Calculated properties

formula  case  functional  remark  result
gas-phase reaction Sn(OtBu)2 → Sn(OtBu) + OtBu  -  a collision-limit estimate on r²SCAN-D4//PBE0-D3(BJ)  not checked against measurements  log10 of an upper bound on the high-pressure rate constant in s⁻¹ (200 °C) -16.8; log10 of an upper bound on the high-pressure rate constant in s⁻¹ (300 °C) -10.3; log10 of an upper bound on the high-pressure rate constant in s⁻¹ (400 °C) -5.8
SiH4 adsorbed on F-terminated Si(111), with one F on each top Si atom  not dissociated, surface concentration 0.87E14 cm-2  r²SCAN+rVV10  not checked against measurements; an idealized termination  adsorption energy (negative if bound) -0.13 eV